{"formula": "rhombohedral CoAlO3", "sg": "R32, #155", "xc": "r2SCAN+U", "net magnetic moment μ [μ_B/atom]": 0.00}
{"formula": "SbF5", "sg": "C2/m", "xc": "r2SCAN+D4", "atomic volume [Å^3/atom]": 14.0}
{"formula": "rhombohedral (POCl3)(P4O9)", "sg": "R3m, #160", "xc": "r2SCAN+D4", "calculated bandgap [eV]": 5.29}
{"formula": "rhombohedral Ba2PH", "sg": "R-3m, #166", "xc": "r2SCAN+rVV10", "atomic volume [Å^3/atom]": 30.1}
{"formula": "B2TeSe2", "sg": "Cmcm", "xc": "r2SCAN+rVV10", "net magnetic moment μ [μ_B/atom]": 0.00}
{"formula": "monoclinic Li3TiCl6", "sg": "C2/m, #12", "xc": "r2SCAN+U+rVV10", "density [g cm⁻³]": 2.37, "energy above the convex hull of competing phases [meV/atom]": 3}
{"formula": "triclinic Ag3Au2In5Se10", "sg": "P1, #1", "xc": "r2SCAN+rVV10", "atomic volume [Å^3/atom]": 27.3}
{"formula": "monoclinic RbBaGdH6", "sg": "Cc, #9", "xc": "r²SCAN", "ΔHf [eV atom⁻¹]": -0.54}